Computed values

When a neutral S-on-Te antisite defect (site 2 of 3) in Nb2W2S5Te3 in P3m1, trigonal (36 atoms per supercell, pure elements as reference) is calculated with MS-PBEl (remark: doubtful: it includes the strain energy of another functional's geometry), the E_form is -1.18 eV.
We ran HSE on a neutral Zn-on-Pt antisite defect (4-fold site) in Ba2Pt3PdZn4 in P-4m2, tetragonal (30 atoms per supercell, pure elements as reference) (remark: doubtful: it includes the strain energy of another functional's geometry) and found that its E_form is 1.49 eV.
When a neutral V-on-W antisite (site 2 of 2) in W2V2S7Se in P3m1 (36-atom cell, from the pure elements) is calculated with r2SCAN+D3(BJ), the E_form is -0.17 eV.
We ran GGA-PBEsol on a neutral Nb vacancy (site 1 of 4) in Nb15Ru in Pm-3m (32-atom cell, Nb-rich) and found that its E_form is 3.28 eV.